Computed values

1. Si(100)-(2×1), with one NH2 and one H on each dimer, and every NH2 on the same side of the row, surface Si atom (bonded to N and 2 Si, and to O of the adsorbate; 1.8 Å below the adsorbate-free surface's top heavy atom) beside reacted MoO2Cl2 (split into Cl2MoO (on N) and O (on Si)), coverage 0.85 per nm²: r2SCAN ΔSCF on r2SCAN+rVV10 geometries (remark: its lab check passed, but had no case like this; other products may be lower) silicon 2p3/2 ionisation energy referred to the adsorbate-free surface's vacuum level after calibration against a single measured line 104.80 eV, Si 2p3/2 core-level shift with respect to the substrate line 1.55 eV, initial-state part of BE(Si 2p3/2) − BE(substrate Si 2p3/2) 0.92 eV, ΔBE_final(Si 2p3/2) vs. substrate peak 0.63 eV
2. α-cristobalite SiO2(101) with OSiMe3 and OH coverages of 2.4 and 2.4 nm⁻², surface Si atom (bonded to O and 2 C, and to O of the adsorbate; 1.2 Å below the adsorbate-free surface's top heavy atom) beside reacted tBuCOOH (turned into C6H13O2 (with CH3 from the slab, on Si)), coverage 0.61 per nm²: r2SCAN ΔSCF on r2SCAN+rVV10 geometries (remark: its lab check passed, but had no case like this; one of several forms of this termination; other products may be lower) silicon 2p3/2 ionisation energy referred to the adsorbate-free surface's vacuum level after calibration against a single measured line 106.52 eV, Si 2p3/2 core-level shift with respect to the substrate line -1.32 eV, initial-state part of BE(Si 2p3/2) − BE(substrate Si 2p3/2) -1.10 eV, ΔBE_final(Si 2p3/2) vs. substrate peak -0.22 eV
3. β-Si3N4(0001) with 6.0 F and 6.0 NH per nm², surface Si atom (bonded to 3 N, and to O of the adsorbate; 1.2 Å below the adsorbate-free surface's top heavy atom) beside reacted Hf(OMe)4 (turned into C4H12FHfO4 (with F from the slab, on Si)), coverage 0.67 per nm²: r2SCAN ΔSCF on r2SCAN+rVV10 geometries (remark: its lab check passed, but had no case like this; other products may be lower) silicon 2p3/2 ionisation energy referred to the adsorbate-free surface's vacuum level after calibration against a single measured line 107.28 eV, Si 2p3/2 core-level shift with respect to the substrate line 0.49 eV, initial-state part of BE(Si 2p3/2) − BE(substrate Si 2p3/2) 0.26 eV, ΔBE_final(Si 2p3/2) vs. substrate peak 0.23 eV
4. clean (010) face of orthorhombic NiSi (Pnma, shortest axis b), Si atom (in CH3Cl2Si; bonded to C and 2 Cl, and to Si of the surface) of reacted SiMeCl3 (split into CH3Cl2Si (on Ni and Si) and Cl (on Si)), coverage 0.89 per nm²: RPBE ΔSCF on r2SCAN+rVV10 geometries (remark: its lab check passed, but had no case like this; the thin slab distorts; the surface is metastable, as it has a lower form; other products may be lower) Si 2p3/2 core-level binding energy (CLBE, Fermi-level reference, aligned to one measured peak) 101.30 eV, Si 2p3/2 core-level shift with respect to the substrate line 1.63 eV